Calculated properties

## migration of atomic hydrogen out toward the stepped (211) face of rhodium, 1.4 H atoms/nm², from its most stable site 2.15 to 4.3 Å deep to that up to 2.15 Å deep
rev-vdW-DF2 results
remark: this method missed its lab check
overall barrier (without zero-point energy): 0.42 eV
zero-point correction to the barrier: 0.09 eV
rate prefactor (300 °C): 5.8e+12 s⁻¹

## amorphous Ga-Zn oxide (Ga:Zn = 5:1), O atom (bonded to 3 Ga and 1 Zn; 3.43 Å from the defect) at interstitial H (charge +1; as a hydroxyl; nearest metals Ga at 2.3 Å, Zn at 2.4 Å, Zn at 2.8 Å, Ga at 3.0 Å and Ga at 3.3 Å)
DFT (r2SCAN) results
remark: such values missed their lab check; a learned potential made the glass
quadrupole coupling C_Q of ¹⁷O: 3.87 MHz
field-gradient asymmetry η: 0.55

## polar orthorhombic (Pca21) HfO2 with V on 12.5% of the cation sites and N on 6.25% of the anion sites, stress-free, one quasi-random Hf28V4O60N4 cell, single domain, axis 1 the long one and 3 along the polarization as counted from fluorite
r2SCAN+rVV10 results
remark: not checked against measurements
elastic constant C11: 263 GPa
elastic constant C22: 384 GPa
elastic constant C33: 369 GPa
elastic constant C23: 134 GPa
elastic constant C13: 74 GPa
elastic constant C12: 116 GPa

## c-BN, Cr_B, charge -2, spin 5/2, about Td symmetry, nucleus: N with 4 B at 1.53 to 1.58 Å, 4.0 Å from the atom with the most spin, mean of 12 alike
r2SCAN on HSE06 geometries results
remark: in a test radical the isotropic part was over 25% off the all-electron value
isotropic ¹⁴N hyperfine coupling a: 2.30 MHz
axial ¹⁴N hyperfine coupling b (A∥ = a + 2b): 0.15 MHz

## bare Co(0001) surface, ordered monolayer of the carboxylic acid C19H38O2 (R-COOH → RCOO* + ½ H2, R = octadecyl), 4.76 molecules per nm², 1 per cell
optB88-vdW on rev-vdW-DF2 geometries results
remark: not checked against measurements; uncertain by about 0.2 μB
change in the ferromagnetic slab's spin moment on coating: -0.1 μB per molecule

## β-Ga₂O₃ (C2/m, no. 12), Hᵢ-V_Ga, on the Ga site with 4 O neighbours at a mean 1.84 Å, net spin 2 μB at charge +2 and 1 μB at charge +1
DD-r2SCAN results
remark: the same atoms are lower as another defect; the carrier changes its orbital on the way; one vibration describes it poorly; from an extrapolated curve; such barriers missed their lab check, and real ones can be far lower
classical capture barrier from the configuration-coordinate curves (electron capture at charge +2): 0.21 eV

## AlV₂C (P6₃/mmc, no. 194), added Mo atom, having taken the site of one Al, which it pushed off
DFT (r2SCAN) results
magnetic moment of Mo: 0 μB
relaxation volume: 18.3 Å³
shortest Mo-Al distance: 2.45 Å
shortest Mo-V distance: 2.62 Å

## single Ta atom adsorbed on Cu(110) at a biaxial strain of −1.5%
DFT-PBEsol results
remark: the same calculation in r2SCAN+rVV10 missed its lab check on metal adatoms; the adatom is metastable, as it's lower once it enters or rearranges the surface; the adatom is partly embedded, or the surface buckles under it
adsorption energy from the free atom (negative if bound): -6.126 eV

## W₂C (P3̄1m, no. 162), Fᵢ, under 1 bar of F2, if no compound forms
DFT (r2SCAN) results
remark: not checked against measurements
log10 of the solubility in F atoms per host atom (100 °C): -3.4
log10 of the solubility in F atoms per host atom (400 °C): -3.8
log10 of the solubility in F atoms per host atom (800 °C): -3.9

## a-Ga-Zn-O (cation ratio Ga:Zn = 2:1), Ga atom (neighbours O at 1.86, 1.97, 2.04 and 2.09 Å; H at 1.60 Å; nearest metal Zn at 2.91 Å; 1.6 Å from the defect) at an O vacancy holding two H (charge 0; as two H on metals; the missing O was bonded to 2 Ga and 2 Zn; nearest metals Zn at 1.7 Å, Ga at 2.0 Å, Ga at 2.2 Å, Zn at 2.4 Å and Zn at 3.5 Å)
DFT (r2SCAN) results
remark: such values missed their lab check; a learned potential made the glass
quadrupole coupling C_Q of ⁷¹Ga: -18.0 MHz
field-gradient asymmetry η: 0.75

## α-quartz SiO₂ (P3₂21, no. 154), N_O-Ge_Si, in its lowest form at each charge
hybrid DFT (HSE06) results
remark: the supercell may bias an open shell's anisotropy; not checked against measurements
slope of the formation energy with tensile biaxial strain in the (001) plane (charge +1, Fermi level at the valence band top): -5 meV/%
slope of the formation energy with tensile strain under uniaxial stress along [100] (charge +1, Fermi level at the valence band top, minimum over orientations): -18 meV/%
slope of the formation energy with tensile strain under uniaxial stress along [100] (charge +1, Fermi level at the valence band top, maximum over orientations): 6 meV/%

## Na₂Si₂O₅ glass, one Ar atom
transition-state theory on rev-vdW-DF2 on r2SCAN+rVV10 geometries results
remark: not checked against measurements; a learned potential made the glass; uncertain by an order of magnitude or more; a real film may be far more permeable
log10 of the permeability in mol/(m s Pa) (dilute gas, 25 °C, median over 5 cells): -45.7
log10 of the permeability in mol/(m s Pa) (dilute gas, 200 °C, median over 5 cells): -33.9
log10 of the permeability in mol/(m s Pa) (dilute gas, 400 °C, median over 5 cells): -28.0

## Si(111), with one OH on each top Si atom, reaction O-H* + Ti(NMe2)4 → O-Ti(NMe2)3* + HNMe2 (first ligand exchange), 1.15 nm² cell
rev-vdW-DF2//r2SCAN+rVV10 results
remark: not checked against measurements
adsorption energy before reaction (negative if bound): -0.78 eV
reaction energy (from the separated reactants to the separated products): -1.26 eV
reaction energy (from the separated reactants to the separated products, at the best site found): -1.36 eV
reaction energy (from the separated reactants to the adsorbed products, before desorption): -1.74 eV
desorption energy of the gaseous product: 0.49 eV

## atomic H adsorbate on the Al termination of RuAl(100) after preadsorption of I to an areal density of 3.7 atoms/nm², 1.07 nm² cell
RPBE//rev-vdW-DF2 results
remark: the same calculation in rev-vdW-DF2 missed its lab check on clean surfaces
formation energy (against H2(g)): -0.04 eV
change in adsorption energy from the clean surface (positive if weaker): 0.12 eV

## AlN(0001) with 0.75 F per top-layer Al atom, surface Al atom (bonded to 3 N; 1.9 Å below the adsorbate-free surface's top heavy atom) beside intact adsorbed InMe3, coverage 1.00 per nm²
r2SCAN on r2SCAN+rVV10 geometries results
remark: the slab has an unscreened polarization field; partly dissociated, with a bond stretched by over 18%; at best metastable, as a reacted form is lower; a bond of the surface opens
Bader charge of Al (ground state): 2.39 e
Bader charge of Al (with the core hole, counting its charge): 2.57 e

## hydroxylated α-Al2O3(1-102), with 4.1 terminal OH and 4.1 bridging OH per nm², after replacing 5.8 OH per nm² by F, 1.22 nm² cell
r2SCAN+rVV10 results
remark: a rebuilt layer, which a real surface needn't reach; the starting surface has a lower form
mean Bader charge before the modification (surface Al bonded to 1 F of the added atoms): 2.59 e
mean Bader charge after the modification (surface Al bonded to 1 F of the added atoms): 2.60 e
mean length of the intact back bonds to O before the modification (surface Al bonded to 1 F of the added atoms): 1.922 Å
mean length of the intact back bonds to O after the modification (surface Al bonded to 1 F of the added atoms): 1.880 Å

## gaseous Ti(NH2)4, name: tetraamidotitanium
binary-encounter-Bethe (BEB) theory on G0W0 levels//ωB97X-D3(BJ) results
remark: not checked against measurements
electron-impact ionization rate coefficient (Maxwellian electrons, kT = 2 eV): 6.7e-16 m³/s
electron-impact ionization rate coefficient (Maxwellian electrons, kT = 3 eV): 4.6e-15 m³/s
electron-impact ionization rate coefficient (Maxwellian electrons, kT = 5 eV): 2.6e-14 m³/s
electron-impact ionization rate coefficient (Maxwellian electrons, kT = 10 eV): 1.2e-13 m³/s

## the gas-phase protolysis Si(OCH3)4 + HI → SiI(OCH3)3 + CH3OH
CCSD(T)//ωB97X-D3(BJ) results
reaction enthalpy at 298 K: 31.4 kJ/mol

## SiBCN (amorphous, 8 at% H, model formula Si₂₈B₂₄N₅₄C₈H₁₀), reaction Si-C + CH3OH → Si-OCH3 + H-C of one molecule with one Si-C bond, at one 1.9 Å bond picked as typical, with the attacked Si bonded to 3 N and 1 C, and the leaving C to 2 B and 2 Si at angles of 99°, 107° and 119° to the bond, at the transition state
r2SCAN+rVV10 results
remark: the glass is a bond-switching model; other bonds change too; the highest of 2 saddles
Bader charge of the attacked Si: 2.99 e
Bader charge of the leaving C: -2.51 e
Bader charge of the molecule's O: -1.34 e
Bader charge of the transferred H: 0.38 e

## GeSe₂ glass, one CO2 molecule, at one cell's bottleneck, centred 2.42 Å from the nearest atom of the undisturbed glass, closest contact O to Se 2.83 Å, at the transition state
r2SCAN+rVV10 results
remark: a learned potential made the glass
harmonic wavenumber of the guest with the glass held still (highest mode): 2390 cm-1
harmonic wavenumber of the guest with the glass held still (2nd highest mode): 1350 cm-1
harmonic wavenumber of the guest with the glass held still (3rd highest mode): 590 cm-1
harmonic wavenumber of the guest with the glass held still (4th highest mode): 550 cm-1
harmonic wavenumber of the guest with the glass held still (5th highest mode): 220 cm-1
harmonic wavenumber of the guest with the glass held still (6th highest mode): 140 cm-1

## N on Si's site near the interface of pseudomorphic Si0.75Ge0.25 on Si(001), 2.4 Å into the Si from interface 1, at a site bonded to 4 Si
hybrid DFT (HSE06) results
remark: one site in one model; shallow levels aren't counted
stable charge with the Fermi level at the VBM of Si0.75Ge0.25: 1 e
stable charge with the Fermi level at the CBM of Si0.75Ge0.25: -1 e

## CO adsorbed on bare ZrN(100), coverage 0.73 per nm², intact
rev-vdW-DF2 results
remark: the program warned about an electronic state
shortest bond from adsorbate C to surface Zr: 2.26 Å

## InGaZnO₄:As (R3m, 11.1% substitution on the Zn site, [As] = 1.4×10²¹ cm⁻³), crystal with Ga and Zn in separate layers, periodic array of neutral dopants, at the undoped r2SCAN lattice, site symmetry 1, no spin-orbit coupling
TASK on r2SCAN geometries results
remark: the same calculation in HSE06 missed its lab check; another form is close in energy, and other methods may prefer it
optical effective mass along c (undoped host with as many electrons in rigid bands): 0.557 m_e
optical effective mass perpendicular to c (undoped host with as many electrons in rigid bands): 0.444 m_e

## bare Al(111) surface, ordered monolayer of the carboxylic acid C13H26O2 (R-COOH → RCOO* + ½ H2, R = dodecyl)
r2SCAN+rVV10 on rev-vdW-DF2 geometries results
remark: not checked against measurements; a thicker slab binds a little more weakly; a small difference, which magnifies errors
reaction energy per added molecule (on going from 3.63 to 4.15 per nm², negative if favourable): -3.0 eV
reaction energy per added molecule (on going from 4.15 to 4.84 per nm², negative if favourable): -2.8 eV

## gold in place of an tantalum atom in amorphous TaB₂, mean over sites
PBEsol on r2SCAN geometries results
remark: not checked against measurements; a learned potential made the glass; some hops end in hardly any well; some hops differ from the host atom's; only 2 sites gave a value; sites were chosen for an easy hop of the host's atom
activation energy of the vacancy hop relative to Ta's own (barrier difference less binding): -2.40 eV

## bare Au(111), band of the antisymmetric N-C stretch of CH3 bonded to N (mixed with the rock of CH3 bonded to N; one mode per cell) at the reacting site after the step SiMe3(NMe2) → SiMe3* + NMe2*, 1.2 nm² cell
r2SCAN+rVV10 results
remark: the real surface's full reconstruction is left out; the product may have lower forms
mean length of the stretching bonds: 1.461 Å
Cartesian force constant between the bond's two atoms (along the bond): 18.6 eV/Å²
share of the named motion in the band: 68 %

## a rearranged form of hydroxylated tetragonal SrTiO3(001), SrO-ended, with OH that bridge two Sr and lattice OH, after replacing 3.3 OH per nm² by Br, 1.21 nm² cell
r2SCAN+rVV10 results
mean Bader charge before the modification (surface Sr bonded to 1 Br of the added atoms): 1.63 e
mean Bader charge after the modification (surface Sr bonded to 1 Br of the added atoms): 1.62 e
mean length of the intact back bonds to O before the modification (surface Sr bonded to 1 Br of the added atoms): 2.613 Å
mean length of the intact back bonds to O after the modification (surface Sr bonded to 1 Br of the added atoms): 2.619 Å

## reaction Cu(acac)2* → Cu(acac)* + acac* on Al-terminated θ-CuAl2(001), acac: acetylacetonate
rev-vdW-DF2 results
remark: this method missed its lab check; the surface itself rearranges; the saddle has no imaginary mode on a rigid slab; it probably has a faster way to split; an earlier saddle may be higher
activation barrier from the adsorbed reactant: 0.43 eV

## freestanding Hf₀.₅Zr₀.₅O₂ membrane with (001) faces and 6 cation layers, derived from the polar oIII polymorph (Pca2_1), polar axis c, Hf and Zr in alternate planes, 1×2 cell, with 2 × (OH⁻ added on the positive face and H⁺ added on the negative face), doped with 2 Lu for Hf and 1 O vacancy per 53 Å² cell, dopants in the outermost cation layer at the polarization's positive face
LDA on r2SCAN+rVV10 geometries results
remark: the same calculation in r2SCAN+rVV10 missed its lab check; includes a lasting rearrangement of the host; includes a rearrangement of a face with the dopants in the middle
segregation energy from the film's middle (negative if favorable): -0.021 eV per Lu

## Al₃Ni₂ (P3̄m1, no. 164), vacancy-mediated migration of Ga, on Ni's site, paired with a vacancy of Ni
DFT (r2SCAN) results
remark: not checked against measurements; the whole cell distorts, so it may depend on the cell's size; an upper bound; activation energies built on it missed their lab check
migration barrier (within the (001) plane): 2.94 eV
upper bound on the migration barrier (in all three dimensions): 3.07 eV
top of the highest hop in which the guest moves (above the lowest guest-vacancy pair): 1.65 eV

## gaseous CoOCl, name: chlorooxocobalt
G0W0@ωB97X-D3(BJ)//ωB97X-D3(BJ) results
remark: not checked against measurements
binding energy of occupied level 13 (counted from the highest, with levels of like energy grouped): 16.4 eV
binding energy of occupied level 14 (counted from the highest, with levels of like energy grouped): 24.6 eV
binding energy of occupied level 15 (counted from the highest, with levels of like energy grouped): 27.9 eV
binding energy of occupied level 16 (counted from the highest, with levels of like energy grouped): 30.2 eV

## unsupported (001) nanosheet comprising 6 cationic layers of m-ZrO₂ (P21/c), 2×1 cell, bare, doped with 2 In for Zr and 1 O vacancy per 54 Å² cell, dopants in the second cation layer
one-shot HSE06 on r2SCAN+rVV10 orbitals and geometries results
remark: the same calculation in r2SCAN+rVV10 missed its lab check; the doped film is only metastable with the dopants in the middle
segregation energy from the film's middle (negative if favorable): -0.390 eV per In